zinc-blende gallium monoarsenide, complex of beryllium replacing gallium and an arsenic vacancy defect, charge +1, spin 1/2, about Cs symmetry, nucleus: Ga with 4 As at 2.45 to 2.47 Å, 4.04 Å from the atom with the most spin; PBEsol on HSE06 geometries (remark: this charge is never the stable one); Voronoi atomic spin population ρ: 0.017 electrons
aqueous-phase scission of the silicon–germanium bond in SiH<sub>2</sub>(GeH<sub>3</sub>)-GeH<sub>3</sub> (a molecular model for SiGe) by the OH⁻ ion, 2 further explicit waters, etchant at 1 mol/L, associative path; ωB97M-V/SMD//B3LYP-D4 (remark: this method missed its lab check); electronic energy of the exit-channel complex relative to the separated-reactant asymptote: -109.0 kJ/mol
beta-trisilicon tetranitride, complex of hafnium replacing silicon and an oxygen interstitial, charge 0, atom: O with 1 N at 1.49 Å and 1 Hf at 2.03 Å, part of the defect; PBEsol ΔSCF on r²SCAN geometries (remark: such values missed their lab check); O 1s XPS chemical shift vs. O on the N site (q = +1): -2.49 eV
SiO<sub>2</sub>(101) (α-cristobalite, 4.9 single silanols/nm²), band of the O-H stretch of hydrogen-bonded OH bonded to Si (the highest in wavenumber of 3 such; one mode per cell) at the reacting site after the step O-H* + Si(nPr)(OMe)3 → O-Si(OMe)3* + C3H8, 1.6 nm² cell; rev-vdW-DF2 (remark: the product may have lower forms); mean bond length ⟨r⟩ of the stretching bonds: 0.985 Å
amorphous InGaZnO4 of low density (4.75 g/cm³), hydroxyl's O at interstitial H (charge +1); LAK ΔSCF on r²SCAN geometries (remark: a learned potential made the glass; without the cell's charged background, about 0.2 eV higher per unit of positive charge; some sites aren't minima in HSE06; some sites include a lasting rearrangement of the glass); mean shift in O 1s core-electron binding energy (ΔCEBE) across 33 sites, measured from the oxygen average in the defect-free film: 1.83 eV; O 1s core-level binding energy shift relative to the O average in the defect-free film (minimum over 33 sites): 1.04 eV; O 1s BE shift vs. the defect-free film's O mean (highest of 33 sites): 2.44 eV
dissociation of adsorbed C<sub>2</sub>H<sub>6</sub> to adsorbed C<sub>2</sub>H<sub>5</sub> and H on Sc/Si-terminated ScSi(010) (unit cell with c < a < b); RPBE//rev-vdW-DF2 (remark: not checked against measurements); energy of reaction with all species adsorbed separately: 0.16 eV
CHCNH adsorbed on Al/Cu-terminated θ-CuAl2(101); optB88-vdW//rev-vdW-DF2 (remark: the same calculation in rev-vdW-DF2 missed its lab check); E<sub>form</sub> (ref. CH<sub>4</sub>(g), NH<sub>3</sub>(g), H<sub>2</sub>(g)): 2.93 eV
monoclinic zirconium oxide (space group P2<sub>1</sub>/c), complex of niobium replacing zirconium and an oxygen vacancy defect, charge 0, spin 1/2, on the O site with 4 Zr at a mean 2.21 Å, about C1 symmetry, nucleus: O with 1 Nb at 2.17 Å and 3 Zr at 2.19 to 2.22 Å, 2.17 Å from the atom with the most spin; HSE06; isotropic part of the ¹⁷O hyperfine tensor: 2.18 MHz; A<sub>dip</sub>(¹⁷O) (A∥ = A<sub>iso</sub> + 2A_dip): -2.81 MHz; eQV_zz/h at the ¹⁷O nucleus: 1.04 MHz; asymmetry of the EFG tensor: 0.69; Voronoi atomic spin population ρ: 0.026 electrons; p-projected spin magnetization within the atom's PAW sphere: 0.002 electrons
W(110) (clean surface), intact adsorbed OH, coverage 0.88 per nm²; r²SCAN on r²SCAN+rVV10 geometries; WF after adsorption: 4.45 eV
pristine monoclinic HfO<sub>2</sub>(001), surface Hf atom (bonded to 6 O, and to F of the adsorbate; 1.0 Å below the adsorbate-free surface's top heavy atom) beside reacted ClF3 (split into ClF (on O) and 2 × F (on Hf)), coverage 0.95 per nm²; PBEsol ΔSCF on r²SCAN+rVV10 geometries (remark: its lab check passed, but had no case like this; the surface is metastable, as it has a lower form; its calibration, in a metal, may not carry over; other products may be lower; less sure for a transition metal in a compound); Hf 4f7/2 core-level binding energy (CLBE, from the surface's pre-adsorption vacuum level, aligned to one measured peak): 21.75 eV
TeO<sub>2</sub> with an amorphous structure, reaction Te-O + NH3 → Te-NH2 + H-O of one molecule with one Te-O bond, at the bond with the lowest transition state found; PBE0-D3(BJ) on r²SCAN+rVV10 geometries (remark: barely checked against measurements; a learned potential made the glass; probably about 0.2 eV too low, to judge by coupled cluster on molecules); reaction barrier measured from the molecule's most stable state beside the bond: 0.53 eV
the gas-phase protolysis Al(CH3)2Cl + CH3CH(CH3)OH → Al(CH3CH(CH3)O)(CH3)Cl + CH4; ωB97X-D3(BJ); length of the reacting Al–C bond in the first reactant: 1.94 Å; Mayer bond order of the reacting Al-C bond in the first reactant: 1.10; q<sub>Hirshfeld</sub>(Al) in the first reactant: 0.58 e; length of the reacting H–O bond in the second reactant: 0.96 Å; H–O Mayer bond order in the second reactant (reacting bond): 0.98
amorphous In-Ga-O with In:Ga = 1:5, O atom (bonded to 1 In and 2 Ga; 3.60 Å from the defect) at an O vacancy with one H 2.9 Å away (charge -1; as H on metal; the missing O was bonded to 4 Ga; the metals nearest to the vacant site are Ga at 1.4 Å, Ga at 1.5 Å, Ga at 2.4 Å, Ga at 3.5 Å and Ga at 3.8 Å); HSE06 on r²SCAN geometries (remark: such values missed their lab check; a learned potential made the glass; metals trap two of the electrons, and in HSE06 such forms are almost never as stable as charge +1); C_Q(¹⁷O): 5.97 MHz
h-BN (space group P63/mmc), N on B's site next to O on N's site, at the measured lattice, charge 0, spin 1/2, about Cs symmetry, nucleus: B with 3 N at 1.43 to 1.44 Å, 2.43 Å from the atom with the most spin, mean of 2 alike; HSE06 (remark: in a test radical the isotropic part was over 25% off the all-electron value); isotropic ¹¹B hyperfine coupling constant: 12.8 MHz; ¹¹B anisotropic hyperfine constant b (A∥ = a + 2b): 2.75 MHz
gas-phase ligand exchange Pt(acac)2 + Al(CH3)2Cl → Pt(acac)Cl + Al(acac)(CH3)2, acac: acetylacetonate; ωB97X-D3(BJ); entropy of the singlet transition state for step 1 of 2 relative to the separated reactants at 298 K and 1 bar: -188.3 J/(mol K); change in zero-point energy from the free reactants to the transition state of step 1 of 2 on the singlet surface: 2.5 kJ/mol
Al(CH3CH(CH2)CH3)3 adsorbed on Al-terminated RuAl(100) precovered with 1.2 chd per nm², 1.61 nm² cell, chd: 1,3-cyclohexadiene; RPBE//rev-vdW-DF2 (remark: the same calculation in rev-vdW-DF2 missed its lab check on clean surfaces; it binds differently on the clean surface); change in adsorbate binding energy from the clean surface (positive = weakened, negative = strengthened): 0.41 eV
iodine loss from adsorbed SiCl<sub>2</sub>I<sub>2</sub> (SiCl<sub>2</sub>I<sub>2</sub>* → SiCl<sub>2</sub>I* + I*) on the Ni/Si-terminated NiSi(010) slab with bulk axes b < a < c; optB88-vdW//rev-vdW-DF2 (remark: the same calculation in rev-vdW-DF2 missed its lab check); activation energy from the adsorbed reactant: 0.17 eV; E<sub>a</sub>,app (from the gas-phase reactant): -0.72 eV
Al<sub>3</sub>YN<sub>4</sub> (space group Cm), cerium replacing yttrium, an ordered alloy, in the growth that favours it most, with chemical potentials relative to the elements of -2.37 eV for Ce and -2.89 eV for Y; r²SCAN with HSE06 band edges (remark: the host itself is unstable; the chemical potentials are unsure; not checked against measurements); defect formation energy of the +1 charge state for E<sub>F</sub> at the valence band edge: -1.72 eV; defect formation energy of the 0 charge state for E<sub>F</sub> at the valence band edge: 0.78 eV; defect formation energy of the -1 charge state for E<sub>F</sub> at the valence band edge: 4.92 eV; energy of defect formation with the Fermi level at the gap centre: 0.14 eV
an extra Pd atom in amorphous TiB2, relaxed from the largest voids, mean over sites; RPBE on r²SCAN geometries (remark: the same calculation in r2SCAN missed its lab check; a learned potential made the glass; the glass settled further at some sites; an estimate, as the glass settled further at some sites; single hops understate the barrier to diffusion); saddle-point energy of the lowest-barrier hop relative to bulk Pd: 1.31 eV
wurtzite gallium mononitride, complex of beryllium replacing gallium and manganese replacing gallium, charge -1, spin 2, about Cs symmetry, nucleus: N with 1 Be at 1.83 Å, 1 Mn at 1.92 Å and 2 Ga at 1.97 Å, 1.92 Å from the atom with the most spin; HSE06; isotropic part of the nitrogen-14 hyperfine tensor: -3.31 MHz; nitrogen-14 anisotropic hyperfine parameter (A∥ − a)/2: -2.20 MHz; Voronoi atomic spin population ρ: -0.102 electrons; s contribution to the site's PAW-sphere spin magnetisation: -0.007 electrons; p-projected spin magnetization within the atom's PAW sphere: -0.090 electrons
surface reaction SiH<sub>3</sub>CH<sub>3</sub>(ads) → SiH<sub>2</sub>CH<sub>3</sub>(ads) + H(ads) on Co/Si-terminated CoSi(100) with 13.7 Si adatoms per nm², 1.17 nm² cell; optB88-vdW//rev-vdW-DF2 (remark: the same calculation in rev-vdW-DF2 missed its lab check on clean surfaces' barriers); activation energy from the adsorbed reactant: 0.72 eV; activation barrier for the back reaction starting from separately adsorbed products: 1.73 eV; E<sub>a</sub>,app (from the gas-phase reactant): 0.30 eV
amorphous In-Ga-Zn oxide (In:Ga:Zn = 2:1:3), O atom (bonded to 1 In and 3 Zn at 1.93 to 2.12 Å), defect-free, quenched sample 6; HSE06 on r²SCAN geometries (remark: such values missed their lab check; a learned potential made the glass); C_Q(¹⁷O): 1.11 MHz
porous low-k organosilicate glass (SiCOH) with two methyl groups per three Si atoms (simulated as Si<sub>27</sub>C<sub>18</sub>O<sub>45</sub>H<sub>54</sub>), reaction Si-CH3 + H2S → Si-SH + CH4 of one molecule with one Si-CH3 bond, at one 1.84 Å bond picked as typical, with the attacked Si bonded to O at 1.62, O at 1.62, O at 1.64 and C at 1.84 Å, and the leaving C to H at 1.09, H at 1.09, H at 1.10 and Si at 1.84 Å at angles of 111°, 111° and 111° to the bond; r²SCAN+rVV10 (remark: not checked against measurements; the glass is a bond-switching model); reactant complex energy with respect to the isolated molecule and the empty glass: -0.34 eV
diamond cubic elemental silicon, substitutional beryllium, charge -1, spin 1/2, about Cs symmetry, nucleus: Si with 4 Si at 2.36 to 2.38 Å, 5.78 Å from the atom with the most spin, mean of 2 alike; DD-PBE0 on HSE06 geometries (remark: probably depends on the cell's size); Voronoi atomic spin population ρ: 0.030 electrons